{"formula": "yttrium(III) sulfide", "sg": "Fddd", "case": "-1% (001) biaxial strain", "xc": "DFT (PBEsol)", "harmonic mean of the directional hole effective masses [m0]": 0.688, "strain energy per atom [meV atom⁻¹]": 1.915, "mean in-plane stress (negative in compression) [GPa]": -1.072}
{"formula": "AlGaS₂Se", "sg": "Cmc2₁", "case": "-1.6% (010) biaxial strain", "xc": "rev-vdW-DF2", "harmonic mean of the directional hole effective masses [m0]": 1.019, "strain energy per atom [meV atom⁻¹]": 5.574, "mean in-plane stress (negative in compression) [GPa]": -2.651}